monoclinic CoNi₅(001) slab (P2/m, monoclinic), 12.0 Å film; DFT (r2SCAN); vacuum work function 4.87 eV
cubic ZrTiMoPd(110) slab (F-43m, cubic), 4.5 Å film; DFT-PBEsol; vacuum work function 4.09 eV
tetragonal CaMgZn₂Al(100) slab (I-4m2, tetragonal), 8.4 Å film; DFT-PBEsol; vacuum work function 3.50 eV
ZrRu2Si2, (100) film, about 8 Å thick (on the ordered crystal's own axes), with Ni for the outermost Ru; hybrid DFT (HSE06) (remark: doubtful); vacuum work function 4.60 eV